formula, space group, case, functional, remark, result
Ba1 Ge1 P1 Rh2, #107, -, HSE06, -, computed energy band gap 0.00 eV
ordered KBr0.5Cl0.5, #187, -, r2SCAN+D4, -, highest zone-center phonon frequency of the computed cell 156.4 cm-1
Ga2 In1 P1 Sb2, #8, on the lattice of InGa2AsSb2, vdW-DF3-opt1, -, computed energy band gap 0.00 eV
Mg5 Pd1, #189, -, LDA, -, volume 18.5 A^3/atom
ordered Sn0.25Si0.75, #59, "-4.5% uniaxial strain along [010], other dimensions held", r2SCAN, -, average nearest-neighbor distance 2.360 Å; minimum distance from Sn to its nearest neighbors 2.537 Å; d_max from Sn to its first coordination shell 2.553 Å
La1 Sb1 Zn2, #123, -, HSE12s, -, min. optical phonon freq. at Γ (imag. as negative) 29.10 cm-1
Ca4 Se1 Sr2 Te5, #12, -, AM05, doubtful: it includes the strain energy of another functional's geometry, formation energy per atom -1.69 eV atom⁻¹
In1 N4 Sc1 Y2, #160, -, PBEsol, -, formation energy per atom -1.40 eV atom⁻¹